Calculated properties

PET-OMAD-S (machine-learned potential) gives Ba<sub>2</sub>SbI [P4/mmm] (+0.8% biaxial strain parallel to (001)) a wavenumber of the lowest-lying optical phonon at the Brillouin zone centre (negative if imaginary) of 30.54 cm^-1.
MACE-MPA-0 (machine-learned potential) predicts that SbAlP<sub>2</sub> [P-4m2] has a wavenumber of the lowest-lying optical phonon at the Brillouin zone centre (negative if imaginary) of 81.35 cm^-1.
MACE-MPA-0 (machine-learned potential) gives Ti<sub>2</sub>ZrPb<sub>3</sub>O<sub>9</sub> [P4/mmm] a wavenumber of the lowest-lying optical phonon at the Brillouin zone centre (negative if imaginary) of -211.5 cm^-1.
PET-OMat-S (machine-learned potential) predicts that Ge<sub>5</sub>Si<sub>7</sub> [P3m1] has a wavenumber of the lowest-lying optical phonon at the Brillouin zone centre (negative if imaginary) of 48.56 cm^-1.
PET-MAD-S 1.6+D3(BJ) (machine-learned potential) predicts that Bi<sub>2</sub>Sb<sub>2</sub>Se<sub>3</sub>Te<sub>3</sub> [Cm] (at p = 4.5 GPa) has a wavenumber of the lowest-lying optical phonon at the Brillouin zone centre (negative if imaginary) of 35.97 cm^-1.
rev-vdW-DF2 gives TaAsF [P3m1] (remark: doubtful) a wavenumber of the lowest-lying optical phonon at the Brillouin zone centre (negative if imaginary) of 63.65 cm^-1.
PET-OMat-S (machine-learned potential) predicts that Ti2TaMoSi4 [Pmm2] has a wavenumber of the lowest-lying optical phonon at the Brillouin zone centre (negative if imaginary) of 109.9 cm^-1.
PET-OMat-S (machine-learned potential) gives Cd<sub>2</sub>LaGe<sub>2</sub> [P-3m1] a wavenumber of the lowest-lying optical phonon at the Brillouin zone centre (negative if imaginary) of 56.39 cm^-1.
CHGNet 0.3.0+D3(BJ) (machine-learned potential) gives CrF<sub>2</sub> [P2<sub>1</sub>/c] (+2.4% (100) biaxial strain, out-of-plane dimension fixed) a wavenumber of the lowest-lying optical phonon at the Brillouin zone centre (negative if imaginary) of 41.74 cm^-1.
GGA-PBEsol gives wurtzite GaSb [P63mc] a wavenumber of the lowest-lying optical phonon at the Brillouin zone centre (negative if imaginary) of 35.00 cm^-1.
EAM (force field) gives PdPtCo [P3m1] a wavenumber of the lowest-lying optical phonon at the Brillouin zone centre (negative if imaginary) of 75.40 cm^-1.
WC predicts that NbSi [Cmmm] has a wavenumber of the lowest-lying optical phonon at the Brillouin zone centre (negative if imaginary) of -87.40 cm^-1.
PET-MAD-S 1.6 (machine-learned potential) predicts that IrAsS [Pmn2<sub>1</sub>] has a wavenumber of the lowest-lying optical phonon at the Brillouin zone centre (negative if imaginary) of 112.5 cm^-1.
r2SCAN+rVV10 predicts that ZnPbS<sub>2</sub> [P6<sub>3</sub>mc] has a wavenumber of the lowest-lying optical phonon at the Brillouin zone centre (negative if imaginary) of 23.86 cm^-1.
PET-OMat-S (machine-learned potential) gives Sn5Si3 [P-43m] a wavenumber of the lowest-lying optical phonon at the Brillouin zone centre (negative if imaginary) of 53.57 cm^-1.
PET-OMat-S (machine-learned potential) predicts that Pt<sub>3</sub>V [Pm-3m] has a wavenumber of the lowest-lying optical phonon at the Brillouin zone centre (negative if imaginary) of 104.6 cm^-1.
PET-OMat-S (machine-learned potential) gives MoW<sub>5</sub>N<sub>6</sub> [P-6m2] a wavenumber of the lowest-lying optical phonon at the Brillouin zone centre (negative if imaginary) of 40.91 cm^-1.
PET-OMAD-S (machine-learned potential) gives zinc-blende SiGe [F-43m] (-2.25% biaxial strain in the (001) plane) a wavenumber of the lowest-lying optical phonon at the Brillouin zone centre (negative if imaginary) of 411.8 cm^-1.
PET-MAD-S 1.6 (machine-learned potential) gives AlBN2 [R3m] (+1% biaxial strain in the (0001) plane, other dimensions held) a wavenumber of the lowest-lying optical phonon at the Brillouin zone centre (negative if imaginary) of 320.0 cm^-1.
GGA-PBEsol predicts that AlBaGe [P-6m2] has a wavenumber of the lowest-lying optical phonon at the Brillouin zone centre (negative if imaginary) of 44.70 cm^-1.
PET-MAD-S 1.6 (machine-learned potential) gives ZnHgSeTe [P3m1] a wavenumber of the lowest-lying optical phonon at the Brillouin zone centre (negative if imaginary) of 33.18 cm^-1.
SevenNet-l3i5 (machine-learned potential) predicts that SnCd<sub>2</sub>O<sub>4</sub> [Pbam] has a wavenumber of the lowest-lying optical phonon at the Brillouin zone centre (negative if imaginary) of 68.72 cm^-1.
PET-MAD-S 1.6 (machine-learned potential) predicts that CsBr<sub>2</sub>F [P4/mmm] has a wavenumber of the lowest-lying optical phonon at the Brillouin zone centre (negative if imaginary) of -40.31 cm^-1.
EAM (force field) gives ordered W<sub>0.8</sub>Mo<sub>0.2</sub> [R-3m] (-1% biaxial strain parallel to (0001)) a wavenumber of the lowest-lying optical phonon at the Brillouin zone centre (negative if imaginary) of 144.5 cm^-1.